[r2SCAN+rVV10] Co(0001) on S-ended Ti2SC(0001) (211 MAX structure): W_sep = 2.41 J/m2, work of adhesion (limited to the metal's work of cohesion) = 2.41 J/m2, wetting angle = 93.2 deg, interlayer distance at the interface = 2.00 angstrom
[r2SCAN+rVV10] Im-3m Cr(111)/P63mc CdSe(10-10) interface (remark: this method failed a lab check: work of separation): W_sep = 2.08 J/m2
[r2SCAN+rVV10] Fm-3m KBr(100)/Fm-3m LuN(100) interface: W_sep = 0.330 J/m2, shortest interfacial contact distance = 3.18 angstrom, dipole potential step across the interface = -0.956 eV
[r2SCAN+rVV10] Nb(110) deposited on BeO(11−20) (remark: this method failed a lab check: a work of adhesion's change between two substrates): W_sep = 1.31 J/m2, work of adhesion (limited to the metal's work of cohesion) = 1.31 J/m2, wetting angle = 118 deg
[r2SCAN+rVV10] Pnma MoO3(100)/Pnma La2TiO5(100) interface, coincidence cell 2: W_sep = 1.38 J/m2, shortest interfacial contact distance = 1.76 angstrom, dipole potential step across the interface = 3.02 eV
[r2SCAN+rVV10] Pm-3m TmAu(110)/Pm-3m BaSnO3(110) interface (remark: this method failed a lab check: work of separation): W_sep = 3.12 J/m2
[r2SCAN+rVV10] Fm-3m Xe(100)/Fm-3m PbTe(100) interface: W_sep = 0.162 J/m2, shortest interfacial contact distance = 4.00 angstrom, dipole potential step across the interface = -0.214 eV
[r2SCAN+rVV10] Im-3m Fe(110)/Pnma CaSnO3(001) interface, coincidence cell 2 (remark: this method failed a lab check: work of separation): W_sep = 2.61 J/m2
[r2SCAN+rVV10] C2/m Ga2O3(100)/P42/mnm GeO2(100) interface, coincidence cell 2: W_sep = 0.550 J/m2, shortest interfacial contact distance = 2.07 angstrom, dipole potential step across the interface = -0.0553 eV
[r2SCAN+rVV10] I-42d AgGaTe2(110)/I-42d CuInTe2(110) interface: W_sep = 0.853 J/m2, shortest interfacial contact distance = 2.58 angstrom, dipole potential step across the interface = 0.0808 eV
[r2SCAN+rVV10] Pnna GeAsSe(001)/P4/nmm WO3(001) interface: W_sep = 0.240 J/m2, shortest interfacial contact distance = 2.90 angstrom, dipole potential step across the interface = -0.638 eV
[r2SCAN+rVV10] Fm-3m LiCl(100)/Fm-3m LaN(100) interface: W_sep = 0.754 J/m2, shortest interfacial contact distance = 2.60 angstrom, dipole potential step across the interface = 1.17 eV